crystal; space group; system; method; remark; result
product complex of the gas-phase protolysis Co(Me-amd)2 + HCl → Co(Me-amd)Cl + HMe-amd; -; "quartet; HMe-amd: N,N'-dimethylacetamidine, Me-amd: N,N'-dimethylacetamidinate"; ωB97X-D3(BJ); -; "H-N distance (bond that the reaction forms) 1.02 Å; H-N Mayer bond order (bond that the reaction forms) 0.91"
CH2CF2 adsorbed on Rh(100); -; -; optB88-vdW//rev-vdW-DF2; the same calculation in rev-vdW-DF2 missed its lab check; "adsorption energy (negative if bound) -1.41 eV; formation energy (against CH4(g), HF(g) and H2(g)) 2.26 eV"
bare β-Si3N4 (0001) surface; -; "C atom (bonded to 2 H, C and Ga; one of 2 alike) of intact adsorbed GaEt3, θ = 0.67 nm⁻²"; HSE06 ΔSCF on r2SCAN+rVV10 geometries; "not checked against measurements; the surface is metastable, as it has a lower form; partly dissociated, with a bond stretched by over 18%; at best metastable, as a reacted form is lower"; core-level C 1s binding-energy shift (relative to C bonded to 2 H, C and Ga in gaseous GaEt3) 0.35 eV
aqueous [Hg(C2H3O2)2(H2O)4]; -; "octahedral, singlet, ligand bound by 2 carboxyl O; ligand, in any protonation state: acetate"; B3LYP-D4/C-PCM with 12 explicit outer waters; -; "mean bond length from Hg to the ligand's carboxyl O 2.220 Å; mean bond length from Hg to water 2.575 Å; number of hydrogen bonds donated to the outer waters 4; number of hydrogen bonds accepted from the outer waters 6"
Si0.5Ge0.5(100)-(2 × 1) with singly H-capped dimer atoms and 4.9 × 10¹⁴ cm⁻² of H replaced by Cl; -; recoil ejection of SiCl from the surface, single trajectory, recoil energy 7.965 eV, whole SiCl group kicked along the outward surface normal, 3 Si–Ge bonds to the surface, group's Si atom 2.03 Å below the topmost atom, 1.22 nm² cell, 0 K; r2SCAN molecular dynamics; -; "gain in potential energy (at 120.3 fs) 5.81 eV; gain in potential energy (at 148.9 fs) 5.91 eV; gain in potential energy (at 181.9 fs) 6.30 eV"
a free-standing (001) film of 6 cation layers cut from monoclinic (P21/c) Hf0.5Zr0.5O2; -; Hf and Zr in alternate planes, 2×1 cell, bare, doped with 2 Sm for Hf and 1 O vacancy per 53 Å² cell, dopants in the middle layers; r2SCAN+rVV10; "not checked against measurements; includes a rearrangement of a face"; solution energy (taking up bixbyite Sm2O3 and giving off monoclinic HfO2) 0.423 eV per Sm
the product complex of the gas-phase oxygen transfer Rh(EtCp) + N2O → RhO(EtCp) + N2; -; triplet; ωB97X-D3(BJ); -; "N-O distance (bond that the reaction breaks) 3.64 Å; N-O Mayer bond order (bond that the reaction breaks) 0.00; Rh-O distance (bond that the reaction forms) 1.80 Å; Rh-O Mayer bond order (bond that the reaction forms) 1.29"
antiparallel bilayer of CdI2-type CaBr2 in AbC CbA stacking; -; bottom-up stacking notation, uppercase anions; r2SCAN+rVV10; not checked against measurements; "energy relative to AbC AcB stacking 62.72 meV per unit cell; interlayer spacing between the facing atomic planes 3.899 Å"
w-AlN; -; H-Ti pair (H(i)–Ti(Al)), charge -1, spin 1/2, about Cs symmetry, nucleus: N with 3 Al at 1.85 to 1.86 Å and 1 Ti at 2.13 Å, 2.13 Å from the atom with the most spin; DD-PBE0 on HSE06 geometries; -; "isotropic ¹⁴N hyperfine coupling a -2.19 MHz; axial ¹⁴N hyperfine coupling b (A∥ = a + 2b) 0.96 MHz; quadrupole coupling eQVzz/h of ¹⁴N -0.53 MHz; net spin on the atom (in its Voronoi cell) 0.025 electrons"
amorphous Ga-Zn oxide (Ga:Zn = 1:1); -; "O atom (bonded to 1 Ga and 3 Zn; 3.46 Å from the defect) at an O vacancy holding one H (charge -1; as H on metal; the missing O was bonded to 1 Ga and 3 Zn; nearest metals Zn at 1.7 Å, Ga at 1.7 Å, Zn at 1.8 Å, Zn at 2.1 Å and Zn at 3.7 Å)"; HSE06 on r2SCAN geometries; "such values missed their lab check; a learned potential made the glass; it may ionize in a larger cell; metals trap two of the electrons"; quadrupole coupling C_Q of ¹⁷O -1.98 MHz
a free-standing (111) film of 6 cation layers cut from polar orthorhombic (Pca21) Hf0.5Zr0.5O2; -; polar axis c, Hf and Zr in alternate planes, with 1 × (OH⁻ added on the positive face and H⁺ added on the negative face), doped with 2 La for Hf and 1 O vacancy per 45 Å² cell, dopants in the outermost cation layer at the polarization's negative face; r2SCAN on r2SCAN+rVV10 geometries; "the same calculation in r2SCAN+rVV10 missed its lab check; the doped film is only metastable with the dopants in the middle"; segregation energy from the film's middle (negative if favorable) -1.052 eV per La
Ge (Fd-3m) with Cd on 3.12% of the Ge sites (1.4×10²¹ cm⁻³); -; periodic array of neutral dopants, at the undoped r2SCAN lattice, conduction band edge taken at L; r2SCAN; the same calculation in HSE06 missed its lab check; change from spin-orbit coupling in the optical effective mass (undoped host with as many holes in rigid bands) 7 %
non-crystalline In–Ga–Zn oxide with [In]:[Ga]:[Zn] = 5:1:6; -; "O atom (bonded to 1 In, 1 Ga and 2 Zn; 2.79 Å from the defect) at an O vacancy with one H 2.6 Å away (charge -1; as H on metal; the missing O was bonded to 2 In and 2 Zn; the metals nearest to the vacant site are In at 1.6 Å, In at 1.9 Å, Zn at 2.6 Å, Zn at 2.7 Å and Zn at 2.9 Å)"; LAK on r2SCAN geometries; "such values missed their lab check; a learned potential made the glass; it may ionize in a larger cell; metals trap two of the electrons, and in HSE06 such forms are almost never as stable as charge +1"; quadrupole coupling C_Q of ¹⁷O -1.78 MHz
tetragonal HfO2; -; Ir dopant on a Hf site (Ir(Hf)); r2SCAN; this charge state isn't settled; Bader charge of the Ir atom (defect charge -3) 0.48 e
amorphous In-Zn oxide (In:Zn = 1:2); -; "O atom (bonded to 2 In and 1 Zn; to 2 In and 2 Zn without the defect; 3.26 Å from the defect) at an O vacancy holding one H (charge -1; as H on metal; the missing O was bonded to 3 In and 2 Zn; nearest metals In at 1.8 Å, Zn at 2.1 Å, In at 2.3 Å, In at 2.8 Å and Zn at 2.9 Å)"; HSE06 on r2SCAN geometries; "such values missed their lab check; a learned potential made the glass; it may ionize in a larger cell; metals trap two of the electrons, and in HSE06 such forms are almost never as stable as charge +1"; quadrupole coupling C_Q of ¹⁷O 5.51 MHz
CH2OH adsorbed on Al-terminated D023-ZrAl3(110); -; -; RPBE//rev-vdW-DF2; the same calculation in rev-vdW-DF2 missed its lab check; formation energy (against CH4(g), H2O(g) and H2(g)) 1.17 eV
α-cristobalite SiO2(101) with 4.9 single silanols per nm²; -; "band of the Si-O stretch of OH bonded to Si (mixed with the motion of the slab's own bonds; bend of OH bonded to Si; the higher in wavenumber of 2 such; 2 modes per cell) at the reacting site after the step O-H* + SiMe3(NEt2) → O-SiMe2(NEt2)* + CH4, 1.6 nm² cell"; PBEsol; "not checked against measurements; the product may have lower forms"; infrared intensity (per cell, field normal to the surface) 68 km/mol
the aqueous conversion of [Sn(C2H7O7P2)(H2O)4]⁺ (roughly square pyramidal, singlet, ligand bound by 1 phosphoryl O, protonated at alcohol O and phosphoryl O ×3) to [Sn(C2H7O7P2)(H2O)2]⁺ (seesaw, singlet, ligand bound by 2 phosphoryl O, protonated at alcohol O and phosphoryl O ×3); -; "balanced by liquid water; ligand, in any protonation state: 1-hydroxyethane-1,1-diphosphonate"; LC-ωPBE-D3(BJ)/SMD//B3LYP-D4 with no outer waters; not checked against measurements; standard Gibbs energy change at 25 °C -16.8 kJ/mol
non-crystalline In–Ga–Zn oxide with [In]:[Ga]:[Zn] = 2:3:1; -; "O atom (bonded to 3 In and 1 Zn; 3.52 Å from the defect) at an O vacancy (charge +2; the missing O was bonded to 1 In, 1 Ga and 1 Zn; nearest metals Zn at 2.3 Å, In at 2.4 Å, Ga at 2.6 Å, In at 3.0 Å and In at 3.2 Å)"; r2SCAN; "such values missed their lab check; a learned potential made the glass; includes a lasting rearrangement of the glass; the sign means little, as η is near 1"; "quadrupole coupling C_Q of ¹⁷O -1.62 MHz; field-gradient asymmetry η 0.96"
h-BN; P63/mmc; O-Al pair (O(N)–Al(B)), at the measured lattice, charge 0, spin 1/2, about Cs symmetry, nucleus: N with 3 B at 1.44 to 1.47 Å, 1.47 Å from the atom with the most spin, mean of 2 alike; r2SCAN on HSE06 geometries; -; "quadrupole coupling eQVzz/h of ¹⁴N -0.52 MHz; net spin on the atom (in its Voronoi cell) 0.054 electrons"
wurtzite GaN; P63mc; Nb dopant on a Ga site (Nb(Ga)), charge 0, spin 1, about C3v symmetry, nucleus: N with 4 Ga at 1.94 to 1.95 Å, 4.44 Å from the atom with the most spin, mean of 6 alike; PBEsol on HSE06 geometries; -; "isotropic ¹⁴N hyperfine coupling a 1.41 MHz; axial ¹⁴N hyperfine coupling b (A∥ = a + 2b) 0.11 MHz; quadrupole coupling eQVzz/h of ¹⁴N -0.09 MHz; net spin on the atom (in its Voronoi cell) 0.004 electrons"
germanium–germanium bond cleavage of GeH(GeH3)2–GeH3 by acid hydrolysis with H3O⁺ in water, modelling germanium; -; 1 M etchant, +3 explicit H2O, dissociative route; B3LYP-D4/C-PCM; "this method missed its lab check; ωB97M-V's barriers for Ge and SiGe are far above those from measured etch rates"; Gibbs energy rise at 25 °C (between the two points that set ωB97M-V's barrier) 188.7 kJ/mol
anatase TiO2(101), fluorinated, with 5.2 terminal F and 5.2 bridging F nm⁻²; -; etch step *TiF2 + HCl(g) → *TiF2-Cl + H (on 1 O) (HCl splitting its H-Cl bond), cell area 1.16 nm²; RPBE//r2SCAN+rVV10; not checked against measurements; "adsorption energy before reaction (negative if bound) 0.07 eV; reaction energy (from the separated reactants to the product) 1.33 eV; energy of the same dissociation (from the separated reactants to its lowest product found, which may be bonded otherwise than in the equation) 1.46 eV"
elementary step (CH3)3CNH2* → CH3C(CH2)(CH3)NH2* + H* on Cl-covered Ir(111) with 6.8 preadsorbed Cl atoms per nm²; -; supercell area of 1.03 nm²; harmonic transition-state theory on optB88-vdW//rev-vdW-DF2; "the same calculation in rev-vdW-DF2 missed its lab check on clean surfaces' barriers; any barrier to entering the layer is left out; may be too fast, as any rise to the separated fragments isn't counted"; log10 of the reaction probability per collision from the gas (300 °C, if the layer doesn't block it) 0.0
hydroxylated α-Al2O3(0001) with a bridging OH density of 15.3 nm⁻²; -; band of the antisymmetric C-H stretch of CH3 bonded to Si (6 modes per cell) at the reacting site before the step O-SiMe3* + AlMe3 → O-AlMe2* + SiMe4 (earlier: SiMe3(NMe2) binds at O-H and loses NMe2 as HNMe2), 1.4 nm² surface cell; PBEsol; -; mean length of the stretching bonds 1.105 Å
non-crystalline In–Ga–Zn oxide with [In]:[Ga]:[Zn] = 2:1:1; -; O atom (neighbours Ga at 1.80 Å (which has 4 O), Zn at 2.07 Å (5 O), In at 2.12 Å (5 O)), pristine, quenched model 6, 1 eV broadening, energies calibrated against the measured ZnO peak; r2SCAN with half a core hole; "not checked against measurements; a learned potential made the glass"; "peak cross-section of the O K-edge absorption (1st of 2 peaks) 1.40 Mb; peak cross-section of the O K-edge absorption (2nd of 2 peaks) 0.88 Mb"
isolated slab with 6 metal-atom layers built from bulk ferroelectric Pca21 ZrO2 in the (100) orientation; -; polar c axis, 1×2 surface cell (51 Å²), unpassivated, 2 Nd_Zr + 1 V_O per cell, Nd in the surface cation layer; r2SCAN+rVV10; "not checked against measurements; the doped film is only metastable"; "mean change on doping in the bond vectors of cation layer 1 (counted from the face near the dopants) 0.97 Å; mean change on doping in the bond vectors of cation layer 2 (counted from the face near the dopants) 0.40 Å; mean change on doping in the bond vectors of cation layer 3 (counted from the face near the dopants) 0.16 Å; mean change on doping in the bond vectors of cation layer 4 (counted from the face near the dopants) 0.06 Å; mean change on doping in the bond vectors of cation layer 5 (counted from the face near the dopants) 0.04 Å; mean change on doping in the bond vectors of cation layer 6 (counted from the face near the dopants) 0.03 Å"
cubic intermetallic Al3Sc; Pm-3m; free-standing wire, 2.03 nm across and running along [110],, modeled as a periodic Al82Sc28 cell of 110 atoms; r2SCAN; -; "share of the bulk's bonds lost in the ideal cut (bonds of up to 3.47 Å) 13 %; share of undercoordinated atoms in the ideal cut 42 %"
polar orthorhombic (Pca21) Hf0.5Zr0.5O2 with Si on 6.25% of the cation sites and Ce on 6.25% of the cation sites; -; at zero stress, single quasirandom Hf14Zr14Si2Ce2O64 supercell without domain walls, tensor axes: 1 long axis, 3 along P (P = 0 in fluorite); LDA; not checked against measurements; "elastic constant C11 332 GPa; elastic constant C22 348 GPa; elastic constant C33 348 GPa; elastic constant C23 121 GPa; elastic constant C13 123 GPa; elastic constant C12 134 GPa"
tetragonal SrTiO3; I4/mcm; Cr dopant on a Ti site (Cr(Ti)), total magnetic moment 2 μB for q = 0 and 3 μB for q = -1; HSE06; "depends on the cell's size; may include a distortion of the host itself"; "mass-weighted displacement ΔQ between the charge states (0/-1) 2.05 amu^½ Å; largest displacement of an atom between the charge states (0/-1) 0.14 Å"
bare Ti(0001); -; ordered monolayer of the thiol C12H26S (R-SH → RS* + ½ H2, R = dodecyl), 4.49 molecules per nm², 1 per cell; r2SCAN+rVV10 on rev-vdW-DF2 geometries; "not checked against measurements; r2SCAN+rVV10's magnetism here may be an artefact; without spin, though the layer may be magnetic"; reaction energy per molecule (from the uncoated surface and the gas, negative if favourable) -3.94 eV
hydroxylated h-La2O3(0001) with 10.0 OH/nm²; -; reaction O-H* + TaCl5 → O-TaCl4* + HCl (first ligand exchange), 1.20 nm² supercell; RPBE//r2SCAN+rVV10; "r2SCAN+rVV10 missed its lab check on barriers; a higher saddle may lie on the way; other bonds change too; the saddle covers only a later part of the step; the saddle may be that of another motion"; "activation barrier (from the adsorbed state) 0.86 eV; overall barrier (largest rise from any state to a later one, desorption included) 0.86 eV"